Computed values

Ca2 Ge1 O6 Ti1 (#14) / r²SCAN / low-frequency dielectric constant: 79.3
Ga1 Li1 Mg3 O5 (#8) / HSE06 / magnetic moment: 0.00 μB/atom
LiRhH2 (R-3m) / r²SCAN / atomic volume: 8.1 Å³/atom
As1 Na1 Zn1 (#29) / r²SCAN / electron density-of-states effective mass: 0.17 m_0 / minimum directional electron effective mass: 0.12 m_0 / effective electron mass mn* in the direction of largest mass: 0.28 m_0 / splitting between the lowest and next conduction bands at the conduction band minimum: 0.34 eV / m*_DOS,h: 0.80 m_0 / minimum eigenvalue of the hole effective-mass tensor: 0.26 m_0